Formula & Space group & System & Theory & Remark & Result \\
\hline
ordinary C–C bond in the vicinity of the interface of SiO2 with the polar surfaces of 4H-SiC (model 4) & - & 1.1 Å into the 4H-SiC from interface 1, the Si face, (0001), of 4H-SiC against SiO2, total charge +1, reaction: among the atoms of C-H-C, a step that breaks C-H and forms C-C and O-H & DFT-HSE06 & one path at one site in one model; a more direct path may be much lower; the products have a lower arrangement; not checked against measurements & activation energy of the reverse reaction 1.12 eV \\
Si0.5Ge0.5(100)-(2×1) with its dimer atoms each bearing one Cl & - & etch step (*Ge)SiCl3 + Cl(g) → *Ge• + SiCl4(g) (Cl• breaking the last Si-Ge back bond, from the Si side; once the site has reacted with 2 Cl2), at a site where one Si atom starts bonded to Cl at 2.07, Cl at 2.07, Cl at 2.09, Cl at 2.68, Ge at 2.55 Å, 1.22 nm² cell & transition-state theory on HSE06-D3(BJ)//r²SCAN+rVV10 & this method missed its lab check on barriers; includes the strain of a crowded layer; one random arrangement of the alloy; semilocal DFT tends to lower or remove radicals' barriers; without the halogen atom's spin-orbit coupling & log10 of the pseudo-first-order rate constant in s⁻¹ per free site, from the gas at 1 Torr and 25 °C 0.1; log10 of the pseudo-first-order rate constant in s⁻¹ per free site, from the gas at 1 Torr and 250 °C 1.9; log10 of the pseudo-first-order rate constant in s⁻¹ per free site, from the gas at 1 Torr and 600 °C 2.9 \\
4H-SiC & - & ruthenium interstitial (Ru_i), spin state with total moment 1 μB for defect charge +1 and 0 μB for defect charge 0, metastable form of the defect at charge +1 & DFT-HSE06 & one charge is never the lowest (negative U) & configuration coordinate displacement ΔQ for the +1/0 transition 1.11 amu^½ Å; maximum ionic displacement between the +1 and 0 charge states 0.08 Å \\
bare TiO2 anatase (101) surface & - & surface Ti atom (bonded to 5 O, and to F of the adsorbate; 0.8 Å below the adsorbate-free surface's top heavy atom) beside intact adsorbed hexafluoroacetylacetone (enol), coverage 0.86 × 10¹⁴ cm⁻² & PBEsol ΔSCF on r²SCAN+rVV10 geometries & its lab check passed, but had no case like this; its calibration, in a metal, may not carry over; at best metastable, as a reacted form is lower; less sure, as electrons probably drifted into a level that the hole pulls down; less sure for a transition metal in a compound & Ti 2p3/2 binding energy (referenced to the vacuum level of the adsorbate-free surface, calibrated to one measured line) 462.80 eV \\
surface-fluorinated rutile-type SnO2(110) with an areal F density of 9.3 nm⁻² & - & reaction Sn* + 4 F* + Hdmae(g) → Sn vacancy + SnF3(dmae)(g) + HF(g) (dmae = 2-dimethylaminoethoxide) at a top Sn atom (originally bonded to 5 O and 1 F), 1.29 nm² supercell & r²SCAN+rVV10 & this method missed its lab check on which materials etch; sensitive to the slab's thickness & overall reaction energy, normalised to the number of atoms removed 5.06 eV \\
Ti–O bond cleavage by HF in the titanium silicate cluster model TiF3-OSi(OH)3 in aqueous solution & - & microsolvated by 3 extra waters, 1 mol/L etchant, metal binds the entering ligand first & LC-ωPBE-D3(BJ)/SMD//B3LYP-D4 & this method missed its lab check; includes the metal's uptake of water; the metal may hold too few waters; forms with a further bridge, which can be much lower, were left out & G(reactant complex) − G(separated reactants) at 25 °C -24.8 kJ/mol; G_rel of the Ti–F bond-forming, H-transfer transition state TS1 (25 °C, zero at separated reactants) 2.5 kJ/mol; ΔG for forming the first intermediate, with the bond unbroken and a new non-water ligand on the metal, from the separate reactants at 25 °C -28.7 kJ/mol; ΔG of the second intermediate vs. separated reactants (bond intact, new ligand other than H2O on the metal, 25 °C) -44.1 kJ/mol; free energy of the third transition state (Ti-O bond breaking) with respect to the isolated reactants at 25 °C -7.4 kJ/mol; Gibbs free energy of the product complex relative to the separated reactants at 25 °C -40.3 kJ/mol \\
NbC & Fm-3m & migration of the chlorine interstitial, stable configuration: substitutional Cl on the C sublattice plus the ejected C atom & r²SCAN+rVV10 + harmonic transition-state theory on rescaled r²SCAN geometries and vibrations & not checked against measurements; the small cell strains the interstitial, raising its energy; the small cell strains the saddle, raising its energy; a lower path may have been missed; most of the impurity would be trapped at vacancies, so a measured diffusivity would be lower; reaching this path from the most stable site may cost more & base-10 logarithm of the diffusivity D (m²/s) at 100 °C -64.2; base-10 logarithm of the diffusivity D (m²/s) at 400 °C -39.2; base-10 logarithm of the diffusivity D (m²/s) at 800 °C -27.6; diffusion Ea (local Arrhenius slope, 400 °C) 4.15 eV; log10 D0 (D0 in m²/s, T = 400 °C) -8.1 \\
extra rhodium atom in amorphous SiO2 with an OH content of one group per six Si atoms & - & total charge 0, sample mean over the set of cells & DFT-r2SCAN & not checked against measurements; the glass is a bond-switching model; a lower path may be missing & migration barrier over 10 Å from the lowest-energy site 1.62 eV \\
NH4⁺-assisted cleavage by F⁻ of the Si–N bond in a Si(CH3)(OH)2-NHSiH3 cluster representing SiCN in water & - & associative mechanism, 3 additional explicit waters, preformed etchant complex at 1 mol/L & LC-ωPBE-D3(BJ)/SMD//B3LYP-D4 & this method missed its lab check; ωB97M-V's Si-N barriers are far below those from measured etch rates & Gibbs energy of activation at 25 °C taken as the largest increase from the reactants or any preceding minimum 62.9 kJ/mol; log10 k (Eyring, per bond, k in s⁻¹, 25 °C, 1 M preassociated etchant) 1.8 \\
diffusion of the Mo self-interstitial along the coincidence interface of tetragonal MoSi2(110) with N-terminated wurtzite AlN(000-1) & - & 4:9 coincidence cell, rotation angle 0.1°, AlN strained by -2.8% and -3.1% & RPBE & the same calculation in r2SCAN missed its lab check; an idealized interface; the defect's lowest form includes an antisite, and might come apart & segregation energy of the defect from the MoSi2 lattice interior (negative = trapped at the boundary) -6.50 eV \\
the reaction SiHCl3* → SiHCl2* + Cl* on Si-terminated tetragonal MoSi2(112) precovered with 19.4 Mo per nm² & - & 1.24 nm² cell & r²SCAN+rVV10//rev-vdW-DF2 & the same calculation in rev-vdW-DF2 missed its lab check on clean surfaces' barriers; no saddle was found on the path; further bonds break past the saddle & maximum energy along the proposed reaction path, relative to the gas-phase reactant -1.06 eV \\
clean Si(001)-2x1 with its in-plane lattice constant changed by +1.5% & - & neutral In atom on Si's site, 2.44 nm² supercell & rev-vdW-DF2//r²SCAN+rVV10 & r2SCAN+rVV10 missed its lab check; a bare dimer is flat rather than buckled in some state; may include the trapping of the dopant's carrier; on this stretched face a flat dimer may be lower & energy change on moving the atom from the ninth layer to the top layer -1.54 eV; energy change on moving the atom from the ninth to the third layer, between dimer rows -0.57 eV; segregation energy from layer 9 to layer 4 (between dimer rows), negative if favorable -0.38 eV; energy of the atom in the sixth layer relative to the ninth layer 0.01 eV \\